Compound & Symmetry & Case & Method & Remark & ⁸⁹Y isotropic hyperfine coupling constant [MHz] & Axial component b of the ⁸⁹Y hyperfine tensor (where A∥ = a + 2b) [MHz] \\
\hline
cubic Y2O3 & Ia-3 & Sn on Y's site, charge 0, spin 1/2, on the Y site with 6 O at a mean 2.28 Å, about S6 symmetry, nucleus: Y with 6 O at 2.28 to 2.29 Å, 5.3 Å from the atom with the most spin, mean of 6 alike & r2SCAN on HSE06 geometries & this charge is never the stable one; the isotropic part lacks core polarization & -2.32 & -0.06 \\